First-principles data

At the DFT-LDA level, the (100) surface of FeB-type TiSi [Pnma] (9.8 Å film) shows a vacuum work function of 3.3 eV.

At the DFT (PBEsol) level, the (010) surface of Rb2Pd3Se4 [Fddd] (8.3 Å film) shows a vacuum work function of 4.4 eV.